Simulation summary

According to HSE06, FeInO3 in R32 has a theoretical smallest direct band-gap energy E_g,dir of 3.76 eV and a theoretical fundamental gap including spin–orbit effects of 3.72 eV.